DFT results

When the Rh(C) defect in molybdenum monocarbide (P-6m2, No. 187) is calculated with r²SCAN (remark: not checked against measurements), the solution energy (against bulk Rh and diamond) is 6.38 eV.
When the Be(i) defect in titanium carbosilicide (P63/mmc, No. 194) is calculated with RPBE on r2SCAN geometries (remark: not checked against measurements), the solution energy (against bulk Be) is 0.40 eV.
We ran r2SCAN+rVV10 on rescaled r2SCAN geometries on interstitial P in TiC (Fm-3m) (most stable site, P takes a site of C and pushes that atom out, P next to 1 C and 6 Ti, host C displaced off the lattice sites, P taken from PH3 with release of H2) (remark: not checked against measurements; the lowest interstitial has a host atom off its site, which may take a high barrier to reach; in the undisturbed crystal it would dissolve less, bind to vacancies more strongly and perhaps move faster) and found that its solution energy (without zero-point energy) is 4.10 eV and its solution energy (with zero-point energy from r2SCAN) is 3.94 eV.
We ran RPBE on r2SCAN geometries on an extra K atom in amorphous Ti35Al15N50 (relaxed from the largest voids, mean over sites) (remark: not checked against measurements; a learned potential made the glass) and found that its solution energy (against bulk K) is 2.49 eV.